{"formula": "clean W(110)", "case": "reaction WCl5 → WCl4* + Cl* at a full inhibitor layer of aniline (bound by aniline → C6H6N* + ½ H2; 2.0 per nm²), less one molecule per cell,, 1.48 nm² surface unit cell", "xc": "r2SCAN+rVV10", "shorter reacting W-Cl distance at the transition state [Å]": 2.49, "d_long(W-Cl) of the reacting pairs at the TS [Å]": 2.93, "saddle-point distance d_TS between the reacting W atoms [Å]": 2.66}
{"formula": "clean TiN(100) surface", "case": "reaction WCl5 → WCl4* + Cl* at a full inhibitor layer of acetylacetone (enol) (bound by Hacac → C5H7O2* + ½ H2; 3.4 per nm²), 1.78 nm² surface unit cell", "xc": "r2SCAN+rVV10", "d_TS(W–Cl), reacting atoms [Å]": 3.16, "d_TS(Cl–Ti), reacting atoms [Å]": 2.43}